Computed values

- ordered PbS0.25Se0.25Te0.5 (No. 10): PBEsol volume 30.1 Å³/atom